Simulation summary

compound	space group	system	method	remark	result
AlH2(CH3)* → AlH2* + CH3* on aluminum-terminated D0₂₃-phase ZrAl3(110)	-	-	RPBE//rev-vdW-DF2	-	activation energy from the adsorbed reactant 0.60 eV; ETS relative to the gas-phase reactant -1.16 eV
B2Hf	P6/mmm, #191	point defect Zr_Hf, chemical potentials bounded by the elemental phases or spontaneous vacancy formation, competing compounds not considered	PBEsol on r2SCAN geometries	not checked against measurements; may not be converged with the cell's size	dissolution energy of Zr from bulk Zr (Hf-rich) 0.00 eV; dissolution energy of Zr from bulk Zr (B-rich) -3.24 eV
Mo(PF3)6* → Mo(PF3)5* + PF3* on Mo(110) with 1.7 PF3/nm² preadsorbed	-	lateral cell area: 1.75 nm²	RPBE//rev-vdW-DF2	a lower path, on which other bonds change too, may exist; only an estimate, as no saddle converged; the reactant is unbound in this method, so this means little	activation energy from the adsorbed reactant 2.47 eV
a (110) superlattice of perovskite SrTiO3 and SrZrO3	-	2 and 2 cation planes in turn, stress-free, space group Pc, pseudocubic axes a ≤ b	PBEsol on r2SCAN+rVV10 geometries	not checked against measurements	⟨Z*aa⟩ of Sr 2.51 e; average Born effective charge of Sr along the b axis 2.51 e; mean strontium Born dynamical charge along c 2.52 e; ⟨Z*aa⟩ of Ti 6.34 e; average Born effective charge of Ti along the b axis 6.34 e; mean titanium Born dynamical charge along c 5.44 e
(11-20)-oriented AlN surface, otherwise free of adsorbates	-	reaction NH3(g) + Cl* → NH2* + HCl(g) (exchange with a surface group; the molecule's H atom bonds to the surface group's Cl atom, and the rest of the molecule stays on the surface) at a surface Al atom, adsorbate on an adjacent N: H, cell area: 1.07 nm²	r2SCAN+rVV10	-	shift in the cell's dipole toward the vacuum after the step and purge of any gaseous product, referenced to the pre-step surface 0.36 e Å
aqueous cleavage of the Ga-O bond of Ga(OH)2(H2O)-OSn(OH)3 (a cluster model of an oxide of In, Ga, Zn or Sn, such as IGZO or ITO) by H2O2 (keeping its O-O bond)	-	3 additional explicit H₂O, etchant at 1 mol L⁻¹, path starting with binding of the new group at the metal center	LC-ωPBE-D3(BJ)/SMD//B3LYP-D4	this method missed its lab check; the change with temperature is unreliable; the metal has fewer neighbors than in many solids, so may react far more easily than its film; the metal may hold too few waters; ωB97M-V's barriers on metals are below measured ones; forms with a further bridge, which can be much lower, were left out	log10 of the Eyring rate constant per bond (s⁻¹) at 80 °C and 1 M etchant 6.2
zincblende CSi	-	point defect Mg_Si, spin state with total moment 1 μB for defect charge -1 and 0 μB for defect charge -2	HSE06 hybrid DFT	such energies were too low in their lab check	Eem for electron capture at q = -1 (vertical, if radiative) 0.54 eV; vertical defect-to-conduction-band transition energy, initial charge -2 1.34 eV; vertical transition energy for radiative hole capture, initial charge state -2 0.89 eV; vertical optical transition energy for hole ionization at q = -1 1.69 eV
quartz (O2Si)	P3221, #154	nearest-neighbor C_O–S_O pair, charge +1, spin 1/2, about C1 symmetry, nucleus: Si with 3 O at 1.61 Å and 1 C at 1.86 Å, 1.86 Å from the atom with the most spin	r2SCAN on HSE06 geometries	the isotropic part lacks core polarization	isotropic hyperfine interaction with the ²⁹Si nucleus 42.0 MHz; ²⁹Si anisotropic HFCC A_aniso (A∥ = A_iso + 2A_aniso) 1.14 MHz
a-In–Ga–Zn–O with cation ratio In:Ga:Zn = 3:2:1	-	In atom (bonded to 6 O at 2.12 to 2.25 Å), melt-quench model no. 4, without defects	r2SCAN with semicore states	such values missed their lab check, which had only other elements; a learned potential made the glass	C_Q (e²qQ/h) of ¹¹⁵In -133 MHz
Ni	Fm-3m, #225	suspended 0.46 nm diameter [110]-oriented nanowire, longitudinal transport at 300 K, 4 atoms per period	RPBE on rescaled PBEsol geometries	not checked against measurements	ballistic conductance Gb 3.99 G₀; conductance per unit cross-section in the ballistic limit 1.73 ×10¹⁵ S/m²; ballistic G/A as a fraction of the bulk value 0.993; electrical conductivity normalized to the bulk value for the same constant relaxation time 1.20; majority-spin ballistic conductance fraction G_maj/(G_maj + G_min) 38 %
thermal Ru ALD on the Ru(10-11) surface with Ru(EtCp)(DMPD) precursor followed by NH3 co-reactant	-	doses: 10 Pa for 2 s then 100 Pa for 10 s, with 5 s purges, dmpd: 2,4-dimethylpentadienyl	a mean-field microkinetic model on r2SCAN+rVV10//rev-vdW-DF2 (worse than guessing on published processes)	this model missed its lab check; the model has no sink for the precursor's carbon, so any that stays limits growth; self-limited growth, with solid C favoured	net growth per cycle (GPC) of Ru at 400 °C 0.44 atoms/nm²
bare Ge(100), with buckled dimers (p(2×2))	-	O atom (in MoO2; bonded to Mo, and to Ge of the surface) of the adsorbed product of the step MoO2Cl* → MoO2* + Cl* (earlier: MoO2Cl2 dissociates at its bond to Cl), coverage 0.78 per nm²	r2SCAN ΔSCF on r2SCAN+rVV10 geometries	not checked against measurements; the product may have lower forms	O 1s binding energy shift relative to O bonded to Mo in gas-phase MoO2Cl2 -3.62 eV; O 1s CLS in the initial-state approximation, relative to O bonded to Mo in isolated MoO2Cl2 molecules -1.31 eV; core-hole screening part of the O 1s CLS relative to O bonded to Mo in an isolated MoO2Cl2 molecule -2.31 eV
AsGa	-	point defect Ta_i, ground-state structure at each charge state q	r2SCAN meta-GGA	-	relaxation volume in charge state 0 13.7 Å^3; strain derivative of the formation energy in charge state 0 under tensile biaxial strain in the (001) plane -71 meV/%; rate of change of the formation energy with uniaxial-stress tensile strain along [110], q = 0, lowest value over orientations -50 meV/%; strain sensitivity of the defect formation energy under [110] uniaxial tensile stress, signed maximum over orientations (q = 0) -20 meV/%
fluorinated monoclinic HfO2(-111) with a surface F density of 18.3 × 10¹⁴ cm⁻²	-	C atom (bonded to 3 H and C; 1.4 Å above the adsorbate-free surface's top heavy atom) of intact adsorbed ZnEt2, surface coverage 0.76 nm⁻²	HSE06 ΔSCF on r2SCAN+rVV10 geometries	not checked against measurements; the surface is metastable, as it has a lower form; a bond of the surface opens	ΔBE(C 1s) relative to the C bonded to 3 H and C in gaseous diethylzinc -0.09 eV
HCOOH/Ir(111) (methylcyclopentadienyl precoverage 1.9 nm⁻²)	-	lateral cell area: 1.61 nm²	rev-vdW-DF2	-	Bader net charge Q_ads -0.06 e; ΔWF on adsorption -0.25 eV; highest unscaled harmonic adsorbate frequency ω_max 2964 cm-1
MoOCl4 adsorbate on tetragonal MoSi2(112) (Si termination) precovered with N(CH3)2 at 3.2 nm⁻²	-	lateral cell area: 1.24 nm²	RPBE//rev-vdW-DF2	the same calculation in rev-vdW-DF2 missed its lab check on clean surfaces; the surface itself rearranges; it may split as it lands	E_ads − E_ads(clean surface), positive if weaker 1.27 eV
InP	-	point defect As_In, spin state with total moment 1 μB for defect charge +1 and 0 μB for defect charge 0	HSE06 hybrid DFT	such barriers missed their lab check, and real ones can be far lower	classical thermal barrier for electron capture from the 1D configuration-coordinate model, starting charge state +1 0.08 eV; Eb (Marcus), electron capture, q = +1 0.09 eV; classical barrier to hole trapping by the defect in charge state 0, from configuration-coordinate curves 0.91 eV; activation barrier for capture of a hole at charge 0, Marcus model 0.68 eV
clean Co(0001)	-	surface Co atom (bonded to 9 Co, and to Cl of the adsorbate; level with the adsorbate-free surface's top heavy atom; one of 3 alike) beside the adsorbed product of the step SiCl4 → SiCl3* + Cl*, surface coverage 1.19 nm⁻²	r2SCAN ΔSCF on r2SCAN+rVV10 geometries	its lab check passed, but had no case like this; the product may have lower forms; about the mean of a spin-split line	ΔEB(Co 2p3/2) relative to the substrate line -0.18 eV; initial-state contribution to the Co 2p3/2 core-level shift relative to the substrate peak -0.17 eV; final-state component of the Co 2p3/2 CLS (referenced to the substrate line) -0.01 eV
non-crystalline In-Zn oxide of metal composition In:Zn = 2:1	-	Zn atom (bonded to 4 O; 3.65 Å from the defect) at an O vacancy (charge 0; the missing O was bonded to 3 In; nearest metals In at 1.3 Å, In at 1.7 Å, In at 3.4 Å, Zn at 3.5 Å and In at 3.5 Å)	r2SCAN meta-GGA	such values missed their lab check; a learned potential made the glass; the structure isn't a minimum in HSE06; it may ionize in a larger cell; includes a lasting rearrangement of the glass	QCC C_Q for Zn-67 7.3 MHz; EFG asymmetry parameter η 0.70
amorphous Ga-Zn oxide (Ga:Zn = 1:5)	-	O atom (bonded to 4 Zn; 3.08 Å from the defect) at an O vacancy with one H 2.6 Å away (charge -1; as H on metal; the missing O was bonded to 1 Ga and 2 Zn; the metals nearest to the vacant site are Zn at 1.4 Å, Zn at 1.5 Å, Zn at 1.8 Å, Ga at 2.5 Å and Zn at 2.9 Å)	HSE06 on r2SCAN geometries	such values missed their lab check; a learned potential made the glass; it may ionize in a larger cell; metals trap two of the electrons, and in HSE06 such forms are almost never as stable as charge +1	¹⁷O quadrupole coupling constant (C_Q) -1.77 MHz
bare silicon (001) wafer surface, 2×1 reconstructed	-	reaction B2H6(g) → BH3* + BH3* (dissociative adsorption; the two halves go to opposite ends of two neighbouring dimers) at whichever two nearby dimer atoms give the lowest path (bare Si and bare Si), lateral cell area of 2.36 nm²	HSE06-D3(BJ)//r2SCAN+rVV10	not checked against measurements	reaction energy with the separated reactants as the zero of energy, to the product -1.31 eV
elementary step Zr(CH3)2* → Zr(CH3)* + CH3* over silicon-terminated ZrSi2(021) indexed with c < a < b	-	-	rev-vdW-DF2	the barrier may be too low, as DFT didn't follow the whole path	Zr-C bond length in the transition state (breaking bond) 3.35 angstrom; abs(ν_imag) at the TS, rigid slab 95 cm-1; transition-state net Bader charge of the adsorbate 0.25 e; ZPE correction to Ea,fwd 0.02 eV
amorphous In-Zn oxide (In:Zn = 1:3)	-	Zn atom (bonded to 5 O; 2.63 Å from the defect) at interstitial H (charge -1; as a hydroxyl; nearest metals Zn at 2.5 Å, In at 2.5 Å, Zn at 2.6 Å, In at 2.7 Å and Zn at 2.7 Å)	r2SCAN meta-GGA	not checked against measurements; a learned potential made the glass; it may ionize in a larger cell; metals trap two of the electrons, and in HSE06 such forms are almost never as stable as charge +1; without the cell's charged background, about 0.2 eV higher per unit of positive charge; with the core hole its sign may differ	initial-state ΔBE(Zn 1s) vs. the Zn mean in the defect-free film -0.01 eV; initial-state Zn 1s core-level binding energy shift relative to the same atom in the defect-free structure 0.18 eV
substrate-free ZrO2 film with a thickness of 6 cation layers, cut parallel to the (111) plane of the polar Pca21 crystal	-	polar axis c, with 1 × (OH⁻ added on the positive face and H⁺ added on the negative face), doped with 1 La for Zr and 1 interstitial H per 46 Å² cell, dopants in the outermost cation layer at the polarization's positive face	r2SCAN+rVV10	this method missed its lab check	seg. energy w.r.t. mid-film (negative means favorable) -2.397 eV per La